Computed values

With DFT (r2SCAN), we obtain for tetragonal TcMo₂Ge (space group P4₂/mmc) a r2SCAN logarithmically averaged phonon energy ħω_log of 20.0 meV, an intrinsic London penetration depth calculated with r²SCAN of 41 nm, a clean-limit coherence length (r2SCAN) of 152 nm, a Fermi-surface variation of the superconducting energy gap Δ calculated with r2SCAN of 53 % and a twice the first moment of the Eliashberg function α²F(ω) in r2SCAN of 284 meV².